DFT results

Task: estimate the DFT (r2SCAN) result for AgAs2PdSr(100) surface (P4/nmm) (t_film = 8.8 Å).
Answer: work function 4.04 eV

Q: What does AM05 give for Au5In2(001) surface (C2/c) (t_film = 11.3 Å)?
A: The work function is 4.25 eV.

Task: estimate the DFT (r2SCAN) result for ordered InP0.5As0.5(11-20) surface (P-6m2) (t_film = 7.7 Å).
Answer: work function 5.60 eV

Q: What does OFR2 give for the (001) surface of TiGa2 (I41/amd) (18.1 Å film)?
A: The work function is 4.01 eV.

Q: What does MS-B86bl give for the (10-10) surface of HfPdAs (P-62m) (23.0 Å film)?
A: The work function is 3.73 eV.

Task: estimate the DFT-PBEsol result for AgO4Ru(010) surface (P-1) (t_film = 14.4 Å).
Answer: work function 5.51 eV

Task: estimate the DFT-PBEsol result for the (010) surface of W2Si (Fddd) (6.3 Å film).
Answer: work function 4.41 eV

Task: estimate the DFT-PBEsol result for a thin film exposing the (110) face of Al3Pt2Rh (thickness: approx. 8 Å).
Answer: work function 4.96 eV

When the (0001) surface of Co (P63/mmc) is measured, the work function is 5.2 eV (single crystal, (0001) face, angle-resolved photoemission).
Q: What does DFT-PBEsol give for hcp Co(0001) surface (t_film = 17.9 Å)?
A: The work function is 5.13 eV.

Q: What does DFT (r2SCAN) give for LaNRu2Si2(100) surface (I4/mmm) (t_film = 10.2 Å)?
A: The work function is 4.25 eV.

Task: estimate the DFT (LDA) result for Ni2SbSc(110) surface (Fm-3m) (t_film = 6.5 Å).
Answer: work function 4.12 eV

Task: estimate the hybrid DFT (HSE06) result for the (11-20) surface of Ti4SbN2S (P-6m2) (4.8 Å film).
Answer: work function 3.77 eV